First-principles data

formula; symmetry; case; theory; remark; result
rhombohedral Ag₂Cr₃SbO₈; R-3m, rhombohedral; -; DFT (r2SCAN); -; net spin moment 0.00 Bohr magnetons per atom
Y2InGaO6; R3; at 4 GPa; PBE0@PBE; -; theoretical minimum direct band gap 5.471 eV
GeBrI; -; nanosheet, biaxial strain ε∥ = +1%; DFT (PBEsol); -; "elastic strain energy 0.865 meV/atom; mean in-plane 2D stress (positive = tensile) 0.321 N/m"
CoPd3Ni2; C2/m; -; DFT (LDA); -; "lattice parameter along the a axis 13.46 Å; unit-cell edge length b 2.627 Å; c lattice constant 4.413 Å; ρ 11.08 g cm⁻³; mean nearest-neighbour distance 2.554 Å; interaxial angle β in the conventional cell 107.8 degrees"
NbPdSi2; P21/m; at 6 GPa; DFT (PBE); -; N(E) within ~0.2 eV of EF 0.391 states/eV per atom
trigonal In₃GaTe₂Se₂; P3m1, trigonal; -; PBE+D3(BJ); -; theoretical VBM–CBM gap 0.21 eV
monoclinic Cd₆S₃Se₂Te; Cm, monoclinic; [001] axis strained uniaxially by -1%; HSE06@PBE; -; theoretical minimum direct band gap 1.320 eV
rhombohedral BiFeS₃; R3m, rhombohedral; -; DFT (r2SCAN); doubtful; net spin moment 0.60 Bohr magnetons per atom